Simulation summary

[PBEsol] Ag₂Pd₉Cr in No. 123, Fe atom occupying a Cr lattice site (Fe_Cr), 1-in-4 replacement (remark: not the ground state): length of lattice vector a = 3.895 Å, cell length c = 11.63 Å, avg. dopant–NN distance (12 neighbors) = 2.705 Å, ΔV_atom/V_atom = -0.035 %
[PBEsol] Ni₃Pt₅Co₂(100) in No. 12, film 4.1 angstroms in thickness: total magnetic moment per atom = 0.9 μB per atom
[HSE06] LaKSiS₄ in No. 4: calculated largest Eg near the Fermi energy = 3.736 eV, calculated energy gap between occupied and unoccupied states = 3.736 eV
[HISS] SnZr₂(100) in No. 62, film 11.8 angstroms in thickness: calculated bandgap = 0.0 eV
[optB88-vdW] AlCo₂Si₂ in No. 164, In atom occupying an Al lattice site (In_Al), 1-in-9 replacement: density of states N(E) averaged over approximately EF ± 0.4 eV = 0.348 states/eV per atom
[HSE06] LaScO3 in P21/m, (001) surface, 19.2 Å film: specific surface energy = 0.6 J m⁻²
[r2SCAN+rVV10] ordered Ta₀.₅Nb₀.₅W₃ in No. 123, neutral Ta on the Nb site (Ta_Nb), 32-site supercell: density of states N(E) averaged over approximately EF ± 0.4 eV = 0.382 states/eV per atom
[BEEF-vdW] Hf4ZrS10 in P-3m1, Nb substituting for Hf (site 1 of 2), 1 in 12: total spin moment ms of the cell = 1.012 Bohr magnetons, maximum local spin moment = 0.568 Bohr magnetons
[SOGGA] Ag₃CdPt in No. 8: density of states N(E) averaged over approximately EF ± 0.4 eV = 0.310 states/eV per atom
[r2SCAN] AlInSe₃ in No. 9: E_form = -0.8 eV atom⁻¹
[PET-OMAD-S (machine-learned potential)] Cu₂Pd₇ in No. 162, neutral Pd vacancy defect (Vac_Pd) (next to 6 Cu and 6 Pd), Pd-rich environment, 27 atoms per supercell: defect formation energy = 1.4 eV
[LDA] ordered Sn₀.₅Ge₀.₄Si₀.₁ in No. 8, neutral Si on the Sn site (Si_Sn) (site 4 of 5), 30-atom host supercell, chemical potentials taken from the elemental phases (remark: doubtful: it includes the strain energy of another functional's geometry): defect formation energy = 0.5 eV
[r2SCAN] Hf4ZrC2N3 in C2/m, (100) surface, 18.6 Å film: density of states N(E) averaged over approximately EF ± 0.2 eV = 0.221 states/eV per atom
[PBEsol] LaAgF4 in P4/mmm: elastic stiffness coefficient c33 = 91.66 GPa, elastic stiffness coefficient c44 = 11.30 GPa, Poisson's ratio (Hill) = 0.368, longitudinal sound speed in the polycrystalline material = 4.226 km/s, shear sound speed (polycrystalline) = 1.931 km/s, Debye temperature from elastic constants = 259.1 K
[PBEsol] HfMn6Sn6 in P6/mmm: calculated bandgap = 0.0 eV
[MN12-SX] zirconium triiodide in No. 162, neutral Zr vacancy defect (Vac_Zr), 24-site supercell: calculated largest Eg near the Fermi energy = 1.349 eV, calculated energy gap between occupied and unoccupied states = 1.349 eV
[r2SCAN] GaZn₂Ir₄Ti in No. 123, Hf atom occupying a Ti lattice site (Hf_Ti), 1-in-4 replacement (remark: doubtful: two programs disagree under PBEsol): substitution energy = 0.0 eV
[HSE06] AgCu₃Sr₄Ba₄Sb₄ in No. 215: calculated bandgap = 0.4 eV
[LDA (VWN)] TaSr₂O₄(100) in No. 139, film 10.0 angstroms in thickness: calculated bandgap = 0.0 eV
[r2SCAN+D3(BJ)-ATM] CuSrSF in No. 129, Se atom occupying a F lattice site (Se_F), 1-in-8 replacement (remark: doubtful): total spin moment ms of the cell = 0.926 Bohr magnetons, maximum local spin moment = 0.109 Bohr magnetons
[PBEsol] Sn₄Pd₃(10-11) in No. 166, film 7.3 angstroms in thickness: calculated bandgap = 0.0 eV
[HSE06] Hf3Cu4Ge2 in P-62m: density of states N(E) averaged over approximately EF ± 0.4 eV = 0.242 states/eV per atom
[PET-OMat-S (machine-learned potential)] CoSc₂Mg₂(001) in No. 139, film 10.0 angstroms in thickness: specific surface energy = 0.7 J m⁻²
[PBEsol+DMFT] V3C2 in R-3c: largest persistent d-electron local moment in the paramagnet = 0.154 Bohr magnetons, maximum short-time (τ = 0) d-shell moment = 1.776 Bohr magnetons